monoclinic zirconium(IV) oxide (No. 14), Ti_Zr-Sc_Zr complex, 0 charge state, S = 1/2, symmetry close to C1; r²SCAN on HSE06 geometries (remark: a lower, rearranged state exists); net spin on all the O atoms 1.05 electrons; net spin on all the Sc atoms -0.01 electrons; net spin on all the Ti atoms 0.00 electrons; net spin on all the Zr atoms -0.04 electrons
aqueous cleavage of the Si-H bond of Si(OH)-H on an edge of a ten-atom cage cut from silicon and capped with H, as on a (100) face (a cluster model of silicon) by F⁻ with NH4⁺, microsolvated by 3 additional H2O, c(preassociated etchant) = 1 mol/L, associative path; ωB97M-V/C-PCM//B3LYP-D4 (remark: this method missed its lab check); Gibbs energy of the reactant complex relative to the separated reactants (25 °C) 16.2 kJ/mol; Gibbs energy of the intermediate relative to the separated reactants (adduct, 25 °C) 31.0 kJ/mol; Gibbs energy of the second transition state relative to the separated reactants (Si-H breaks and H transfer, 25 °C) 73.8 kJ/mol; Gibbs energy of the product complex relative to the separated reactants (25 °C) -46.6 kJ/mol
[Sn(C2H8NO)(OH)(H2O)3]²⁺ = [Sn(C2H7NO)(OH)(H2O)]⁺ + 2 H2O + H⁺ (aqueous), ligand, in any protonation state: ethanolamine; PBE0-D3(BJ)/SMD//B3LYP-D4 with no outer waters and a literature proton hydration energy (remark: the same calculation in ωB97M-V/SMD missed its lab check; the method's mean absolute error on like measurements is 4.1 log units); pKa at 25 °C 0.6
Ta2O5 (amorphous, 4.7 surface OH per nm²), O atom (in C2H6AlO; bonded to H and Al) of the adsorbed product of the step O-AlEt2* + H2O → O-AlEt(OH)* + C2H6 (earlier: AlEt3 monomer binds at O-H and loses Et as C2H6), coverage 0.79 × 10¹⁴ cm⁻²; PBEsol ΔSCF on r²SCAN+rVV10 geometries (remark: not checked against measurements; one small patch, and a learned potential made the glass; the surface is metastable, as it has a lower form; the product may have lower forms); core-level O 1s binding-energy shift (relative to O bonded to 2 H in gaseous H2O) -4.76 eV
β-Si3N4(0001) surface with 6.0 NH2/nm² and 6.0 NH/nm², reaction N-H* + Co(iPr-amd)2 → N-Co(iPr-amd)* + HiPr-amd (first ligand exchange; iPr-amd = N,N'-diisopropylacetamidinato), 1.50 nm² supercell; ωB97M-V//r²SCAN+rVV10 (remark: r2SCAN+rVV10 missed its lab check on barriers; a higher saddle may lie on the way); activation barrier (from the adsorbed state) 0.51 eV; reverse barrier (from the adsorbed products) 0.22 eV; overall barrier (largest rise from any state to a later one, desorption included) 1.42 eV
Ca-Si co-doped wurtzite Al0.75Sc0.25N with 2.08% Ca and 2.08% Si on the cation sites, zero stress, single Al34Sc12SiCaN48 SQS, lowest-energy unconstrained switching path found, 48 f.u. reversed; LDA (remark: not checked against measurements); switching barrier 71.6 meV per formula unit
gaseous CoO(CH2CHCH2)(CO)2; ωB97M-V//ωB97X-D3(BJ) (remark: a species has a lower, rearranged form); ground-state spin multiplicity 3
In-Zn-O in the amorphous phase (In:Zn at. ratio 2:1), O atom (bonded to 4 In; 3.17 Å from the defect) at an O vacancy (charge 0; the missing O was bonded to 3 In; nearest metals In at 1.6 Å, In at 2.0 Å, In at 2.1 Å, Zn at 3.6 Å and Zn at 3.6 Å); HSE06 on r²SCAN geometries (remark: such values missed their lab check; a learned potential made the glass; the sign means little, as η is near 1); quadrupole coupling C_Q of ¹⁷O 1.89 MHz
gaseous Ga(EtCp)Me, name: (ethylcyclopentadienyl)(methyl)gallium; G0W0@ωB97X-D3(BJ)//ωB97X-D3(BJ) (remark: not checked against measurements); binding energy of occupied level 25 (counted from the highest, with levels of like energy grouped) 25.3 eV; binding energy of occupied level 26 (counted from the highest, with levels of like energy grouped) 26.8 eV
(0001) face of 4H-SiC with each surface silicon capped by a single OH group, band of the Si-C stretch of CH3 bonded to Si (mixed with the rock of CH3 bonded to Si; 2 modes per cell) at the reacting site after the step O-H* + SiMe3(NMe2) → O-SiMe3* + HNMe2, 1.0 nm² surface cell; r²SCAN+rVV10 (remark: an idealized termination; the product may have lower forms); share of the named motion in the band 56 %
ordered Hf0.5Zr0.5O2 (No. 2), Re_Zr defect, ordered phase of the alloy; DD-RSH-CAM (remark: spin-orbit coupling matters here, and is left out; less sure for a partly filled d or f shell; an unsure finite-size correction); transition level above valence band (-4/-5) 5.81 eV; transition level below conduction band (-4/-5) 0.72 eV
SiH2I2* → SiHI2* + H* on Si-terminated PtSi(011) (b < a < c) with 6.3 Cl nm⁻² preadsorbed, supercell area of 1.58 nm²; RPBE//rev-vdW-DF2 (remark: the surface itself rearranges; the reactant is unbound in this method, so this means little); activation barrier from the adsorbed reactant 2.62 eV